DFT results

We ran HSE06 hybrid DFT on As on O's site in α-quartz GeO2 [P3121] and found that its minimum As–O interatomic distance in charge state +1 is 1.81 Å, its As displacement from the ideal lattice site, charge state +1 is 1.05 Å, its minimum As–Ge interatomic distance in charge state 0 is 2.31 Å, its As displacement from the ideal lattice site, charge state 0 is 0.85 Å, its minimum As–Ge interatomic distance in charge state -1 is 2.28 Å and its As displacement from the ideal lattice site, charge state -1 is 0.94 Å. We ran r2SCAN meta-GGA on As on O's site in α-Ga2O3 [R-3c] and found that its minimum As–O interatomic distance in charge state +1 is 1.92 Å, its As displacement from the ideal lattice site, charge state +1 is 0.73 Å, its minimum As–Ga interatomic distance in charge state -1 is 2.18 Å and its As displacement from the ideal lattice site, charge state -1 is 0.11 Å. When As_Ta in B-tantalum pentoxide [C2/c] is calculated with HSE06 hybrid DFT, the minimum As–O interatomic distance in charge state -2 is 1.77 Å and the As displacement from the ideal lattice site, charge state -2 is 0.25 Å. When As_i in cassiterite (tin dioxide) is calculated with r2SCAN meta-GGA (remark: the guest may have taken a host atom's site), the minimum As–O interatomic distance in charge state +3 is 1.75 Å. When As_O in rutile titanium dioxide [P4_2/mnm] is calculated with r2SCAN meta-GGA (remark: this charge state isn't settled), the minimum As–O interatomic distance in charge state +5 is 1.74 Å, the As displacement from the ideal lattice site, charge state +5 is 1.43 Å, the minimum As–Ti interatomic distance in charge state -1 is 2.37 Å and the As displacement from the ideal lattice site, charge state -1 is 0.66 Å. When As_Cu in cubic cuprous oxide (Cu2O) [Pn-3m] is calculated with DD-RSH-CAM (remark: this charge state isn't settled), the minimum As–O interatomic distance in charge state +1 is 2.12 Å, the As displacement from the ideal lattice site, charge state +1 is 0.02 Å, the minimum As–O interatomic distance in charge state 0 is 2.12 Å and the As displacement from the ideal lattice site, charge state 0 is 0.00 Å. When As_i in tetragonal hafnium oxide is calculated with r2SCAN meta-GGA (remark: this charge state isn't settled), the minimum As–O interatomic distance in charge state +5 is 1.68 Å, the minimum As–O interatomic distance in charge state +4 is 1.77 Å, the minimum As–O interatomic distance in charge state +3 is 1.77 Å, the minimum As–O interatomic distance in charge state -1 is 1.85 Å and the minimum As–Hf interatomic distance in charge state -3 is 2.57 Å. When As_Ce in ceria (CeO2) is calculated with r2SCAN meta-GGA (remark: this charge state isn't settled), the minimum As–O interatomic distance in charge state -1 is 1.96 Å and the As displacement from the ideal lattice site, charge state -1 is 0.54 Å.